First-principles data

## HfNb3S8 (P2/m)
vdW-DF-cx results
density: 5.12 g/cc
energy above the convex hull of competing phases: 39 meV atom⁻¹
total density of states (TDOS) at E_F: 0.36 per eV per atom

## GaAl₂Bi₂ (I4̄, No. 82)
DFT-r2SCAN results
total magnetic moment per atom: 0.00 μB per atom

## LiNb₆Ir (Pm3̄, No. 200), (1 1 1)-oriented surface
DFT-r2SCAN results
workfunction: 3.54 eV

## Co₂MnSn (Fm3̄m, No. 225)
DFT-r2SCAN results
remark: the magnetic order is undecided
maximum local magnetic moment: 3.41 μ_B
spontaneous magnetization: 1.15 T
Fermi-level spin polarization magnitude: 28 %
observed: ordered moment = 3.6 μB (L2_1, for Mn); Co2MnSn (Fm-3m): saturation magnetisation = 0.993 T (298 K, effective magnetisation, includes small anisotropy contribution; 100 nm film, ferromagnetic resonance)

## LiCa₂AlC₂ (Ibam, No. 72)
DFT-r2SCAN results
total magnetic moment per atom: 0.00 μB per atom

## CaTi₂O₄ (Cmcm, No. 63)
DFT-HSE06 results
HSE06 BTE mean free path Λ_50 at 50% thermal conductivity accumulation at 300 K: 36.1 nm
4-phonon scattering normalised by total scattering for heat-transporting modes at 300 K (phonon Boltzmann equation, HSE06 hybrid DFT): 7.3 %
Δκ_L/κ_L from natural to isotopically pure composition (HSE06, 300 K): 1.1 %

## LiAlSi₂As₄ (I4̄, No. 82)
DFT-r2SCAN results
total magnetic moment per atom: 0.00 μB per atom

## GeWO4 (P213)
r2SCANh results
volume per atom: 16.1 A^3/atom

## Se₃S (P3₁21, No. 152)
DFT-HSE06 results
theoretical E_g^dir: 2.13 eV

## K₂HfReO₆ (Fm3̄m, No. 225)
r2SCAN+rVV10 results
volume per atom: 12.6 A^3/atom

## Ca₃YO₄ (C2/m, No. 12), (1 0 1)-oriented surface
DFT-r2SCAN results
surface energy γ: 0.68 J m-2

## CuZnTiO₄ (Imma, No. 74)
HSE06, on the structure from r2SCAN+U, of the electrons alone, at long wavelengths results
index of refraction (n): 2.168
linear birefringence: 0.180

## YGeTe4 (P4/nmm)
optB86b-vdW results
volume per atom: 29.1 A^3/atom

## Cs2K2PdPtC4 (P41212)
DFT-r2SCAN results
bulk modulus: 37 GPa

## Cs₂BeSnTe₄ (Fddd, No. 70), (0 0 1)-oriented surface
r2SCAN+rVV10 results
surface energy γ: 0.14 J m-2

## CaSb₂Te₄ (R3̄m, No. 166)
DFT-HSE06 results
theoretical VBM–CBM gap: 0.88 eV

## Y₂GeSe (R3̄m, No. 166)
DFT-r2SCAN results
G-modulus: 47 GPa
Young modulus: 115 GPa

## BaHg5 (P6/mmm)
DFT-PBEsol results
density: 11.86 g/cc
energy above the convex hull of competing phases: 15 meV atom⁻¹
total density of states (TDOS) at E_F: 0.41 per eV per atom

## Fe₂MnSi (Fm3̄m, No. 225), double counting: fixed, bands: r2scan, kelvin: 600
r2SCAN+DMFT at 600 K with a fixed double counting, paramagnetic, with an assumed rate for phonons results
electrical resistivity at 600 K from dynamical mean-field theory: 193 uOhm cm
paramagnetic DMFT Seebeck coefficient at 600 K: -29 uV/K

## Tl₂Ni₂O₇ (C2, No. 5), (0 0 1)-oriented surface, non-spin-polarized
r2SCAN+U results
IP: 6.54 eV

## Pb₄ZrTi₃O₁₂ (I4mm, No. 107)
DFT-r2SCAN results
largest eigenvalue of κ_lat (r2SCAN, phonon BTE, T = 300 K): 2.37 W/(m K)

## tetragonal ZnF₂
DFT-HSE06 results
theoretical VBM–CBM gap: 6.15 eV
observed: band gap = 7.0 eV

## Rb7BaHfNb7O24 (R3m)
r2SCAN, of the electrons alone, at long wavelengths results
linear birefringence: 0.079
index of refraction (n): 2.174

## KHI₂ (C2/m, No. 12)
r2SCANh, of the electrons alone, at long wavelengths results
linear birefringence: 0.468
index of refraction (n): 1.716

## MgZr₆Al₃C₈ (Pm, No. 6), wavelength: 633, thickness: 10
r2SCAN, from the optical spectrum results
intraband plasma energy ħω_p: 3.69 eV

## AgTe₄ (C2, No. 5), temperature: 600, bands: hse06, carriers: electrons, doping: 19
strained cells' levels (r2SCAN, without spin-orbit coupling) results
electron DP constant: 2.3 eV

## rock-salt CdO
r2SCAN+rVV10 results
density: 8.28 g/cc
energy above the convex hull of competing phases: -347 meV atom⁻¹
cohesive energy E_c: 3.40 eV/atom
observed: density = 8.15 g/cm³ (293 K, crystalline), cohesive energy = 3.1916 eV per atom (cubic, 0 K)

## PaOsGe (Pnma)
DFT-r2SCAN results
bulk modulus: 165 GPa

## LaDyTi2O5S2 (I4mm), (001) surface
DFT-r2SCAN results
surface energy γ: 0.32 J m-2

## LiMgZnPS (P3m1)
DFT-PBEsol results
total magnetic moment per atom: 0.00 μB per atom

## LuGa(BO₃)₂ (R3̄, No. 148)
r2SCANh results
remark: without LO-TO splitting
highest-frequency Γ mode without LO–TO splitting: 1263 cm^-1

## MgGe2As2Se2 (R-3m)
r2SCAN+rVV10 results
density: 4.74 g/cc
energy above the convex hull of competing phases: 45 meV atom⁻¹
cohesive energy E_c: 3.55 eV/atom